First-principles data

According to DFT-r2SCAN, Cu2ZnSiSe2Te2 (Fmm2, no. 42) (ε_[001] = +2%, uniaxial) has a volume of 23.9 Å³/atom.
At the MACE-MPA-0 (machine-learned potential) level, PtIr2Si4 (R-3m) (at 3 GPa) (remark: without LO-TO splitting) shows a top optical phonon of 369 cm-1.
At the DFT-r2SCAN level, NaLiCdTiO4 (I-4) shows an energy of formation of -2.33 eV/atom.
At the DFT-PBEsol level, Y3Bi5O4 (C2, no. 5) (using the Y3Sc5O4 cell parameters) (remark: without LO-TO splitting) shows a top optical phonon of 571 cm-1.
At the DFT-PBEsol level, Li2TlAsBr6 (R-3, no. 148) (remark: without LO-TO splitting) shows a top optical phonon of 283 cm-1.
At the DFT-r2SCAN level, Ti4O (Pm-3m) shows a density of states within about 0.2 eV of the Fermi level of 0.717 states/eV per atom, a Drude plasma energy (mean over directions) of 3.958 eV and a resistivity times mean free path, ρλ (mean over directions) of 11.36 10⁻¹⁶ Ω m².
According to DFT-HSE06, Al2TeSSe (Cc, no. 9) has a calculated band gap of 3.34 eV.
According to WC, Tl3TaTe4 (I-43m, no. 217) has a mean electron mass of 0.58 m_e.
At the TASK level, Zn2InPN4 (I-4, no. 82) (using the Zn2GaPN4 cell parameters) shows a calculated band gap of 2.87 eV.
According to DFT-PBEsol, TiNbC2 (Pmm2, no. 25) has a calculated band gap of 0.00 eV.
According to DFT-PBEsol, Ag2PbSnCl6 (R3) has a static permittivity of 20.8.
According to BEEF-vdW, MgTiZn2 (Fm-3m, no. 225) has a density of states within about 0.2 eV of the Fermi level of 0.580 states/eV per atom, a mean Fermi velocity of 3.155 10⁵ m/s, a Drude plasma energy (mean over directions) of 3.390 eV and a resistivity times mean free path, ρλ (mean over directions) of 18.25 10⁻¹⁶ Ω m².
According to DFT (LDA), RbMg4P2As (P4/mmm) has a hole mass (harmonic mean over directions) of 0.862 m_e, a shear modulus (Hill average) of 16.76 GPa, a Young's modulus (Hill average) of 42.89 GPa, an elastic constant C11 of 92.40 GPa and an elastic constant C12 of 15.08 GPa.
At the DFT-HSE06 level, Ca5MgLa4 (P2/m, no. 10) shows an energy of formation of 0.02 eV/atom.
According to AM05, ZnIn2GeN4 (I-42m, no. 121) has a volume of 13.5 Å³/atom.
According to DFT (LDA), MgYCu4 (F-43m, no. 216) has a density of states within about 0.2 eV of the Fermi level of 0.454 states/eV per atom.
At the DFT-PBEsol level, Sb2GeO5 (Cmc21, no. 36) (remark: without LO-TO splitting) shows a top optical phonon of 855 cm-1.
According to r²SCAN+rVV10, t-Se (ε_[0001] = +1%, uniaxial) has an energy relative to the unstrained cell of 0.508 meV/atom and a uniaxial stress, positive in tension of 0.615 GPa.
According to DFT-PBEsol, CoNiTe2O2 (P4mm, no. 99) (under biaxial strain of -1.2% in the (001) plane) has a calculated band gap of 0.00 eV.
At the DFT-r2SCAN level, BaIn2Ga2 (I4/mmm, no. 139) (at 4 GPa) shows a volume of 24.1 Å³/atom.
According to HSE06+D3(BJ), 1T-HfTe2 (at 1 GPa) has a calculated band gap of 0.00 eV.
At the DFT-r2SCAN level, Lu2AlGaW2O12 (P-3) shows a density of 8.309 g/cm³, a mean distance to the nearest neighbour of 1.894 Å, a lattice constant a of 5.189 Å, a lattice constant c of 8.624 Å and a mean distance from the Lu site to its 6 nearest neighbours of 2.245 Å.
At the SCAN+rVV10 level, TiSiC2 (P-4m2) (+0.8% uniaxial strain along [100]) shows an energy relative to the unstrained cell of 0.596 meV/atom and a uniaxial stress, positive in tension of 2.461 GPa.
According to HISS, In5N2PAs2 (R3m) (+1.6% biaxial strain in the (0001) plane) has a calculated band gap of 0.00 eV.
At the vdW-DF3-opt1 level, NaIn3P2Te2 (P-4m2, no. 115) (under biaxial strain of -1% in the (001) plane) shows a calculated smallest direct gap of 0.309 eV.
According to DFT-r2SCAN, LaLuCo2Si2 (Imma, no. 74) (ε_[100] = -1.2%, uniaxial) has an energy relative to the unstrained cell of 1.680 meV/atom.
At the DFT-r2SCAN level, YTlGeCl6 (P312) shows a mean electronic relative permittivity of 3.368, a long-wavelength refractive index (mean over directions) of 1.835 and a birefringence (extraordinary less ordinary index) of -0.093.
According to DFT-HSE06, MgYLa2O (P4/mmm, no. 123) has a calculated band gap of 0.00 eV.
According to rVV10, Zr3S3Se2Te (Cm, no. 8) has an energy of formation of -1.42 eV/atom.
At the DFT-HSE06 level, Sr2ZnSe2F2 (P-4m2, no. 115) (using the Sr2ZnTe2F2 cell parameters) shows a lowest optical phonon at the zone centre (negative if imaginary) of 38.42 cm⁻¹.
At the HSE03 level, CrRh2Sn (I4/mmm, no. 139) (+2% axial strain along [110] at fixed cross-section) shows a density of states within about 0.4 eV of the Fermi level of 0.387 states/eV per atom, a largest spin moment on one atom of 3.551 μB, an energy relative to the unstrained cell of 5.827 meV/atom and a uniaxial stress, positive in tension of 5.883 GPa.
At the DFT-PBEsol level, CaMn2NP (Cmcm, no. 63) shows a net moment of 0.38 μB/atom.